Computed values

Calculations on the reaction MoCl5(g) + 13 SiHCl3(g) → MoSi2(s) + 11 SiCl4(g) + 13/2 H2(g) with rev-vdW-DF2 (remark: this method missed its lab check, putting depositions too far uphill) yield a ZPE-uncorrected reaction energy (electronic energies only) of -4.42 eV, a Gibbs reaction energy at 200 °C, all gases at 1 bar each of -5.31 eV, a Gibbs reaction energy at 300 °C, all gases at 1 bar each of -5.44 eV and a Gibbs reaction energy at 400 °C, all gases at 1 bar each of -5.58 eV.
Calculations on the band of the antisymmetric C-H stretch of CH3 bonded to N (4 modes per cell) at the reacting site after the step SiMe3(NMe2) → SiMe3* + NMe2* on clean (110) surface of copper (A_cell = 1.1 nm²) with rev-vdW-DF2 (remark: not checked against measurements; the product may have lower forms) yield an infrared band strength per cell for out-of-plane polarisation of 27 km/mol.